orthorhombic ScMg3Au2 (Pmc21); r²SCAN; density: 7.18 g/cc; energy above the convex hull of competing phases: 10 meV atom⁻¹; cohesive energy of the solid: 3.24 eV/atom; total DOS at the Fermi energy: 0.51 per eV per atom
monoclinic BaGa2O4 (P21/c); r²SCAN; density: 5.15 g/cc; energy above the convex hull of competing phases: -10 meV atom⁻¹; cohesive energy of the solid: 5.18 eV/atom
(0001)-oriented trigonal Zr6O2N surface (P-31m); r²SCAN; surface formation energy: 1.7 J m⁻²
Ba3Bi2O8 (R-3m); HSE06; calculated E_g (direct): 3.06 eV; calculated fundamental gap including spin–orbit effects: 3.07 eV; density: 6.56 g/cc; energy above the convex hull of competing phases: 82 meV atom⁻¹